First-principles data

Task: estimate the PBE+D3(BJ) result for ZrTe2 [P-3m1, No. 164] (remark: without LO-TO splitting).
Answer: highest Γ-point phonon frequency 225 cm-1

Q: What does LDA give for Au2Zn [Fd-3m, No. 227] (remark: without LO-TO splitting)?
A: The highest Γ-point phonon frequency is 303 cm-1.

Q: What does CHGNet 0.3.0 (machine-learned potential) give for a 2D form of GeSSe (uniaxial strain εyy = +1.2%, y in-plane and ⊥ shortest lattice vector) (remark: without LO-TO splitting)?
A: The highest Γ-point phonon frequency is 274 cm-1.

Task: estimate the PET-MAD-S 1.6 (machine-learned potential) result for Ag5CuIn2 [Pmm2, No. 25] (remark: without LO-TO splitting).
Answer: highest Γ-point phonon frequency 166 cm-1